[PBE] tetragonal CsRb3Pt2Cl12 [P-4m2]: G_H = 5.42 GPa, Young's modulus (Voigt–Reuss–Hill average) = 13.77 GPa, max. Γ phonon freq. (computed cell) = 320.3 cm^-1, ΔH_mix relative to Cs2PtCl6 (Fm-3m) and Rb2PtCl6 (Fm-3m) = 1.278 meV atom⁻¹, Poisson's ratio (Hill) = 0.271, speed of sound (longitudinal, polycrystalline) = 2.179 km s⁻¹
[PET-OMat-S (machine-learned potential)] trigonal Hf2CrN3 [P-3m1]: G_H = 143.8 GPa, Young's modulus (Voigt–Reuss–Hill average) = 361.6 GPa, elastic tensor component C11 = 460.7 GPa, elastic tensor component C12 = 149.3 GPa, elastic tensor component C13 = 170.6 GPa, elastic tensor component C33 = 343.8 GPa